We ran PET-OMat-S (machine-learned potential) on cubic perovskite PZO and found that its shear modulus (Hill average) is 77.78 GPa, its Young's modulus (Hill average) is 199.9 GPa, its elastic constant C11 is 292.9 GPa, its elastic constant C12 is 86.41 GPa, its elastic constant C44 is 64.28 GPa and its Poisson's ratio (Hill average) is 0.285. As measured, it has a C11 of 180 GPa (cubic perovskite, single crystal, paraelectric phase, just above Tc, slightly clamped, Brillouin light scattering) and a C44 of 62.6 GPa (cubic perovskite, single crystal, paraelectric phase, close to the antiferroelectric transition temperature, Brillouin light scattering).

We ran PBEsol on Ge3CO8 in C2 and found that its shear modulus (Hill average) is 32.74 GPa and its Young's modulus (Hill average) is 75.31 GPa.

When Ni3Pd in C2/m, no. 12 is calculated with EAM (force field), the shear modulus (Hill average) is 59.91 GPa, the Young's modulus (Hill average) is 159.3 GPa, the Poisson's ratio (Hill average) is 0.330, the longitudinal speed of sound in a polycrystal is 4.913 km/s, the transverse speed of sound in a polycrystal is 2.478 km/s and the elastic Debye temperature is 361.1 K.

We ran PET-OMAD-S (machine-learned potential) on LaSc4InN6 in C2/m, no. 12 and found that its shear modulus (Hill average) is 86.58 GPa, its Young's modulus (Hill average) is 220.1 GPa, its Poisson's ratio (Hill average) is 0.271, its longitudinal speed of sound in a polycrystal is 6.948 km/s, its transverse speed of sound in a polycrystal is 3.895 km/s and its elastic Debye temperature is 555.4 K.